{"formula": "Sr2Zn3Al5", "sg": "P-4m2", "case": "Al_Zn^{0} (4-fold site), 30-atom cell, from the pure elements", "xc": "MS1", "remark": "doubtful: it includes the strain energy of another functional's geometry", "formation energy E_f [eV]": -0.2}
{"formula": "ZrBi", "sg": "P213", "case": "neutral Bi vacancy, 32-atom cell, Zr-rich", "xc": "BEEF-vdW", "remark": "doubtful: it includes the strain energy of another functional's geometry", "formation energy E_f [eV]": 2.0}
{"formula": "ZrIrGa5", "sg": "P4/mmm", "case": "Va_Ir^{0}, 28-atom cell, from the pure elements", "xc": "DFT (LDA)", "formation energy E_f [eV]": 1.7}
{"formula": "Hf4GeC2S", "sg": "P-6m2", "case": "C_i^{0}, 32-atom cell, from the pure elements", "xc": "rMS-RPBEl", "remark": "doubtful: it includes the strain energy of another functional's geometry", "formation energy E_f [eV]": 1.1}
{"formula": "Mg2GaAl3O8", "sg": "R3m", "case": "Va_O^{0} (next to 3 Al and 1 Mg), 56-atom cell, from the pure elements", "xc": "hybrid DFT (HSE06)", "remark": "doubtful: it includes the strain energy of another functional's geometry", "formation energy E_f [eV]": 6.9}
{"formula": "Co2Al3", "sg": "I4/mmm", "case": "Va_Al^{0} (next to 9 Al and 5 Co), 25-atom cell, Al-rich", "xc": "rMS-RPBEl", "remark": "doubtful: it includes the strain energy of another functional's geometry", "formation energy E_f [eV]": 2.0}
{"formula": "VRu4Si3", "sg": "P4/mmm", "case": "Ru_V^{0}, 32-atom cell, from the pure elements", "xc": "OFR2", "remark": "doubtful: it includes the strain energy of another functional's geometry", "formation energy E_f [eV]": 2.3}
{"formula": "In5Sn2Bi4", "sg": "P2/m", "case": "Bi_In^{0} (site 2 of 3), 33-atom cell, from the pure elements", "xc": "hybrid DFT (HSE06)", "remark": "doubtful: it includes the strain energy of another functional's geometry", "formation energy E_f [eV]": 0.2}
{"formula": "Lu2GeSiO7", "sg": "Cm", "case": "H_i^{0}, 33-atom cell, from the pure elements", "xc": "DFT-PBEsol", "formation energy E_f [eV]": 2.4}
{"formula": "ordered Zr0.25Ti0.75Zn2", "sg": "P3m1", "case": "Va_Zn^{0} (site 1 of 4), 36-atom cell, from the pure elements", "xc": "hybrid DFT (HSE06)", "remark": "doubtful: it includes the strain energy of another functional's geometry", "formation energy E_f [eV]": 1.7}
{"formula": "IrPt2Al3", "sg": "I4/mmm", "case": "Va_Al^{0} (next to 4 Al, 2 Ir and 6 Pt), 24-atom cell, from the pure elements", "xc": "DFT-PBEsol", "formation energy E_f [eV]": 1.7}
{"formula": "Cs2Cd2AsBi", "sg": "P4mm", "case": "neutral As vacancy, 24-atom cell, from the pure elements", "xc": "DFT (r2SCAN)", "formation energy E_f [eV]": 2.3}
{"formula": "BaPt4In", "sg": "F-43m", "case": "Va_Ba^{0}, 24-atom cell, from the pure elements", "xc": "hybrid DFT (HSE06)", "remark": "doubtful: it includes the strain energy of another functional's geometry", "formation energy E_f [eV]": 2.3}
{"formula": "Sc2HfZn6", "sg": "P6/mmm", "case": "Va_Zn^{0}, 27-atom cell, from the pure elements", "xc": "r2SCAN+SOC", "formation energy E_f [eV]": 2.0}
{"formula": "InAl5PAs5", "sg": "P3m1", "case": "As_i^{0}, 48-atom cell, from the pure elements", "xc": "SCAN+rVV10", "remark": "doubtful: it includes the strain energy of another functional's geometry", "formation energy E_f [eV]": 2.9}
{"formula": "Ge2VF8", "sg": "C2/m", "case": "neutral F vacancy (next to 1 Ge and 1 V), 33-atom cell, from the pure elements", "xc": "r2SCAN+D3(BJ)", "formation energy E_f [eV]": 3.6}
{"formula": "Sc3AgIn2", "sg": "P4/mmm", "case": "Va_Sc^{0} (12-fold site), 24-atom cell, from the pure elements", "xc": "hybrid DFT (HSE06)", "remark": "doubtful: it includes the strain energy of another functional's geometry", "formation energy E_f [eV]": 1.4}
{"formula": "HfPdSn", "sg": "P63mc", "case": "Sn_Hf^{0}, 36-atom cell, from the pure elements", "xc": "DFT (r2SCAN)", "formation energy E_f [eV]": 2.4}
{"formula": "Zr4PN2", "sg": "Cmcm", "case": "He_i^{0}, 28-atom cell, from the pure elements", "xc": "BEEF-vdW", "remark": "doubtful: it includes the strain energy of another functional's geometry", "formation energy E_f [eV]": 3.1}
{"formula": "AgSnF6", "sg": "P-1", "case": "Va_Sn^{0}, 32-atom cell, from the pure elements", "xc": "DFT-PBEsol", "formation energy E_f [eV]": 10.4}
{"formula": "ordered PtGe0.5Sn0.5", "sg": "Pmmn", "case": "Va_Pt^{0}, 32-atom cell, from the pure elements", "xc": "DFT-PBEsol", "formation energy E_f [eV]": 1.2}
{"formula": "Ba2CuWO6", "sg": "I4/mmm", "case": "neutral Ba vacancy, 30-atom cell, from the pure elements", "xc": "optPBE-vdW", "remark": "doubtful: it includes the strain energy of another functional's geometry", "formation energy E_f [eV]": 8.3}
{"formula": "La2Rh4AlGe3", "sg": "P-4m2", "case": "Rh_Ge^{0} (5-fold site), 30-atom cell, from the pure elements", "xc": "rev-vdW-DF2", "remark": "doubtful: it includes the strain energy of another functional's geometry", "formation energy E_f [eV]": 1.6}
{"formula": "Zr5Pb3Se", "sg": "P63/mcm", "case": "neutral Zr-on-Pb antisite, 36-atom cell, from the pure elements", "xc": "SOGGA", "remark": "doubtful: it includes the strain energy of another functional's geometry", "formation energy E_f [eV]": 1.7}